When Zr substituting for In in zincblende InAs is calculated with DD-RSH-CAM, the shortest Zr–As bond length, q = +1 is 2.60 Å and the Zr dopant offset from the lattice site at q = +1 is 0.11 Å.

When Zr substituting for Al in CuAu-ordered GaAlAs₂ in P-4m2, No. 115 (ordered phase of the alloy) is calculated with DD-RSH-CAM, the shortest Zr–As bond length, q = +1 is 2.57 Å, the Zr dopant offset from the lattice site at q = +1 is 0.03 Å, the shortest Zr–As bond length, q = 0 is 2.60 Å, the Zr dopant offset from the lattice site at q = 0 is 0.04 Å, the shortest Zr–As bond length, q = -1 is 2.59 Å and the Zr dopant offset from the lattice site at q = -1 is 0.06 Å.